{"compound": "interstitial O near the interface of SiO2 on Si3N4", "system": "5.5 Å into the amorphous SiO2 from interface 1, bonded to 2 Si at charge 0, bonded to 2 Si at charge -2", "method": "HSE06 hybrid DFT", "remark": "one site in one model; a metastable level; the defect moves or rebonds away from this site; this method missed its lab check", "(0/-1) charge transition level above the a-Si3N4 VBM [eV]": 1.70, "E_c − E(0/-1), amorphous Si3N4 [eV]": 2.74, "(0/-1) charge transition level above the a-SiO2 VBM [eV]": 4.09, "E_c − E(0/-1), amorphous SiO2 [eV]": 3.38}